Computed values

With ωB97M-V/C-PCM//B3LYP-D4, we obtain for the aqueous oxidation of the Si-Si bond of SiH(SiH3)(OH)-SiH3 (a cluster model of silicon) by H2O2 with HF (3 further explicit waters, etchant at 1 mol/L, its parts already together, an alternative to the lowest path found, multistep oxidation) (remark: this method missed its lab check) an overall free-energy barrier ΔG‡ (25 °C, largest climb from the reactants or any earlier minimum) of 113.6 kJ/mol. With PW6B95-D3(BJ)//ωB97X-D3(BJ), we obtain for the product complex of the gas-phase ligand exchange InCl3 + In(CH3)3 → In(CH3)Cl2 + In(CH3)2Cl (singlet) (remark: not checked against measurements) a H − H(separated reactants) at 298 K of -194.1 kJ/mol. Calculations on SiH₃SiH₂SiH₂ adsorbed on (111)-oriented, Ni/Si-terminated NiSi after prior adsorption of 2.6 PF₃ per nm² (slab cell with a surface area of 1.16 nm²) with rev-vdW-DF2 (remark: this method missed its lab check on clean surfaces) yield a formation energy w.r.t. SiH₄(g) + H₂(g) of -0.83 eV and a coverage-induced change in adsorption energy from the clean surface (positive if weaker) of 0.22 eV. Calculations on a bromine substitutional on oxygen in tetragonal perovskite BaTiO₃ (lattice site of multiplicity 1 and Wyckoff letter b, bonded to 2 Ti, bond lengths averaging 2.05 Å) with HSE06 (remark: the perfect host is probably unstable at 0 K) yield a nearest-neighbour Br–Ti distance, charge state +1 of 2.44 Å, a displacement of Br from the lattice site in charge state +1 of 0.09 Å, a nearest-neighbour Br–Ti distance, charge state 0 of 2.44 Å and a displacement of Br from the lattice site in charge state 0 of 0.10 Å. With harmonic transition-state theory on rev-vdW-DF2, we obtain for SiHCl₃(ads) → SiHCl₂(ads) + Cl(ads) on TaSi₂(101̄2) (Si termination, I precoverage 6.5 nm⁻²) (slab cell with a surface area of 1.53 nm²) (remark: this method missed its lab check on clean surfaces' barriers; the surface itself rearranges; the layer rearranges into a higher form than its reference, and a lower one may exist; an adsorbed state may be short-lived; the search may have missed a lower arrangement of the layer) a log10(k_rev/s⁻¹) at 300 °C, per site at unit coverages of -1.6. Calculations on silicon at the Σ11 (332)[11̄0] symmetric tilt boundary of body-centered cubic W (solute coverage of one atom per 0.94 nm²) with r2SCAN (remark: only its sign was checked against measurements) yield a Rice-Wang change in cleavage work per impurity atom (negative when embrittling), impurity left in place on cleavage of -0.94 eV and a Δ(2γ_int), solute left at its as-cleaved site of -0.16 J/m². Calculations on the reactant complex of the gas-phase protolysis Ni(Me-amd)2 + N2H4 → Ni(Me-amd)(NH2NH) + HMe-amd (singlet; HMe-amd: N,N'-dimethylacetamidine, Me-amd: N,N'-dimethylacetamidinate) with ωB97X-D3(BJ) yield a d(H–N) for the bond formed by the reaction of 1.79 Å and a Mayer bond order (MBO) of the H–N bond created during the reaction of 0.12. Calculations on the reaction H2S(g) → SH* + H* (dissociative adsorption) at facing atoms of two dimer rows (bare Si and bare Si) on clean Si(001)-2×1 (2.36 nm² cell) with transition-state theory on RPBE//r²SCAN+rVV10 (remark: r2SCAN+rVV10 missed its lab check on barriers; a state with two lone dangling bonds may have a lower, spin-polarized form) yield a log10(k/s⁻¹) from the adsorbed state at 400 °C of 11.4, a log10(k/s⁻¹) from the adsorbed state at 600 °C of 11.7, a log10(k/s⁻¹) from the adsorbed state at 800 °C of 11.9 and a log10(k/s⁻¹) from the adsorbed state at 1000 °C of 12.0.